Calculated properties

rhombohedral BaScB2O6 [R-3, rhombohedral], neutral Sc_Ba, 40-atom supercell, referenced to the pure elements by SCAN+rVV10 (remark: doubtful: it includes the strain energy of another functional's geometry) => ΔEf 0.03 eV